DFT results

Compound; Case; Theory; Remark; Tilt of the tails from the surface normal [degrees]
adsorbate-free α-Al2O3(0001); ordered monolayer of the thiol C18H38S (R-SH → RS* + H*, R = octadecyl, H* on a surface anion), 5.11 molecules per nm², 1 per cell; rev-vdW-DF2; "this kind of calculation missed its lab check; such tilts were far too large"; 31